DFT results

When Cr3MnSe8 (R-3m) (-3% biaxial strain in the (0001) plane) is calculated with vdW-DF2, the net moment is 0.80 μB per atom. We ran r2SCAN+D3(BJ) on B4NP2As (Pmm2) and found that its energy of formation is 0.14 eV per atom. We ran PBEsol on NaAuC₂ (No. 123) and found that its volume is 18.0 Å³ per atom. We ran r2SCAN+rVV10 on InSnS (No. 166) and found that its theoretical band gap is 0.00 eV.